Calculated properties

| formula | space group | case | method | remark | result |
|---|---|---|---|---|---|
| cleavage of SiF3-SiH2BH3⁻ at its Si-Si bond by OH⁻ in water, as a cluster model for boron-doped silicon | - | 3 further explicit waters, etchant at 1 mol/L, associative path | PBE0-D3(BJ)/SMD//B3LYP-D4 | this method missed its lab check; continuum solvation is poor at so high a charge | Gibbs energy of the reactant complex relative to the separated reactants (25 °C) 36.3 kJ/mol; Gibbs energy of the intermediate relative to the separated reactants (adduct, 25 °C) -23.7 kJ/mol; Gibbs energy of the second transition state relative to the separated reactants (Si-Si breaks and H transfer, 25 °C) 94.5 kJ/mol; Gibbs energy of the product complex relative to the separated reactants (25 °C) -129.3 kJ/mol |
| wurtzite GaN | #186 | magnesium-aluminum pair (Mg_{Ga}–Al_{Ga}), charge 0, spin 1/2, about C1 symmetry | DD-PBE0 on HSE06 geometries | may not be the lowest state of this charge; not fully relaxed; the cell is far too small for this state | net spin on all the Al atoms 0.00 electrons; net spin on all the Ga atoms -0.06 electrons; net spin on all the Mg atoms 0.00 electrons; net spin on all the N atoms 1.06 electrons |
| Na on Ti's site in amorphous Ti42C17N41 | - | mean over sites | RPBE on r2SCAN geometries | not checked against measurements; a learned potential made the glass; only 1 site gave a value; sites were chosen for an easy hop of the host's atom | binding energy to a neighbouring Ti vacancy (positive if they attract) -0.10 eV |
| diamond cubic Si | - | sulfur-platinum pair (S_{Si}–Pt_{Si}), charge +1, spin 1/2, about C1 symmetry | PBEsol on HSE06 geometries | - | net spin on all the Pt atoms 0.16 electrons; net spin on all the S atoms 0.03 electrons; net spin on all the Si atoms 0.82 electrons |
| monoclinic HfO2 with a fluorinated (001) face carrying bridging fluorine at an areal density of 7.6 nm⁻² | - | C atom (bonded to H, 2 C and Ru, and to Hf of the surface) of intact adsorbed Ru(EtCp)2, coverage 0.95 per nm² | r2SCAN ΔSCF on r2SCAN+rVV10 geometries | not checked against measurements; one of several forms of this termination; the surface is metastable, as it has a lower form | core-level C 1s binding-energy shift (relative to C bonded to H, 2 C and Ru in gaseous Ru(EtCp)2, 1.43, 1.43 and 2.18 Å from its heavy neighbours) -0.12 eV; initial-state part of the C 1s shift (relative to C bonded to H, 2 C and Ru in gaseous Ru(EtCp)2, 1.43, 1.43 and 2.18 Å from its heavy neighbours) 0.92 eV; final-state (screening) part of the C 1s shift (relative to C bonded to H, 2 C and Ru in gaseous Ru(EtCp)2, 1.43, 1.43 and 2.18 Å from its heavy neighbours) -1.04 eV |
| bare W(110) | - | C atom (in C6H6N; bonded to H and 2 C, and to W of the surface; C-C 1.43 to 1.46 Å, C-surface W 2.49 Å) of the adsorbed product of the step aniline → NHPh* + H* (aniline dissociates at a bond to H), coverage 0.88 per nm² | RPBE ΔSCF on r2SCAN+rVV10 geometries | not checked against measurements; the product may have lower forms | core-level C 1s binding-energy shift (relative to C bonded to H and 2 C in gaseous aniline, C-C 1.39 to 1.40 Å, after adding the adsorbate-free surface's work function) -0.60 eV |
| interstitial H near the interface of amorphous SiO2 on β-Ga2O3(-201) | - | 5.2 Å into the β-Ga2O3 from interface 1, bonded to 1 O at charge +1, bonded to 1 Ga at charge -1 | r2SCAN meta-GGA | one site in one model; one charge is only metastable; its depth differs with its charge; the same calculation in HSE06 missed its lab check | transition level above valence band of β-Ga2O3 (+1/-1) 3.12 eV |
| hydrogenated amorphous silicon carbide (SiC:H) with 42% H (modelled as Si40C44H60) | - | reaction Si-C + CH3OH → Si-OCH3 + H-C of one molecule with one Si-C bond, at one 1.89 Å bond picked for a low product, with the attacked Si bonded to 4 C, and the leaving C to 1 H and 3 Si at angles of 84°, 113° and 116° to the bond | rev-vdW-DF2 on r2SCAN+rVV10 geometries | barely checked against measurements; the glass is a bond-switching model; probably about 0.2 eV too low, to judge by coupled cluster on molecules | transition-state energy (relative to the free gas and the empty glass) 1.72 eV; activation barrier (from the molecule's lowest state beside the bond) 1.61 eV |